Within rev-vdW-DF2 on r2SCAN+rVV10 geometries, one Sc atom on free-standing monolayer 1H-WSe2 with one Se vacancy in the upper face (remark: not checked against measurements) is found to have a through-sheet diffusion barrier from above, starting at the landing site of 4.28 eV and an activation energy for passing through the sheet from below, starting from the landing site of 1.53 eV. Ga single atom + V_Se(top) in free-standing 1H-MoSe₂ monolayer was studied in r2SCAN+rVV10 (remark: not checked against measurements; assumes that the spin changes freely), where its through-sheet diffusion barrier from above, starting at the landing site equals 3.73 eV and its activation energy for passing through the sheet from below, starting from the landing site equals 2.99 eV. Within RPBE on r2SCAN+rVV10 geometries, one Ni adatom on 4% biaxially tensile-strained free-standing monolayer 1H-MoS₂ with two S vacancies, one on each face, as near as they can be (remark: not checked against measurements; assumes that the spin changes freely; leaving the opening costs more) is found to have a permeation barrier across the sheet, referenced to the landing site of 0.67 eV. one Cu atom on free-standing monolayer 1H-MoS2 with two S vacancies, one in each face and as close as they can be, at 6% biaxial tension was studied in RPBE on r2SCAN+rVV10 geometries (remark: not checked against measurements; leaving the opening costs more), where its permeation barrier across the sheet, referenced to the landing site equals 0.42 eV.